First-principles data

sodium lead mercury chloride (Na$_{2}$PbHgCl$_{6}$) in R3 was studied in DFT (PBEsol) (remark: without LO-TO splitting), where its highest optical phonon frequency at Γ equals 239 cm⁻¹.
HfTaVSi6 in P2 was studied in r2SCAN+D3(BJ), where its density of states within about 0.2 eV of the Fermi energy equals 0.245 states/eV per atom.
AgBiF4 in I41/amd (+0.8% biaxial strain in the (001) plane) was studied in CAM-B3LYP, where its volume per atom equals 15.5 Å³ per atom.
Within r2SCAN meta-GGA, Ti$_{2}$Co intermetallic in I4/mmm (at p = 2 GPa) is found to have a density of states within about 0.2 eV of the Fermi energy of 0.762 states/eV per atom, a mean Fermi velocity ⟨v$_{F}$⟩ of 3.406 10⁵ m/s, a spin polarisation near the Fermi level of 2.03 % and a max. atomic spin moment m$_{s}$ of 1.225 μ_B.
Within r2SCAN meta-GGA, Ti5Co in P4/mmm (remark: doubtful: the cells may be in different spin or electronic states, so their differences needn't come from the stated change) is found to have a density of states within about 0.2 eV of the Fermi energy of 1.128 states/eV per atom.
Al$_{6}$PAs$_{4}$Sb in Pmm2 was studied in DFT (PBEsol), where its volume per atom equals 23.5 Å³ per atom.
Within r2SCAN+rVV10, Fe$_{2}$CrCSn in P4/mmm (ε_[001] = -1.5%, uniaxial) is found to have a calculated bandgap energy of 0.00 eV.
Within HSE06 hybrid DFT, silver copper titanium sulfide (Ag$_{2}$Cu$_{2}$TiS$_{4}$) in I-42m is found to have a lowest zone-center optical phonon frequency (negative if imaginary) of 49.79 cm⁻¹.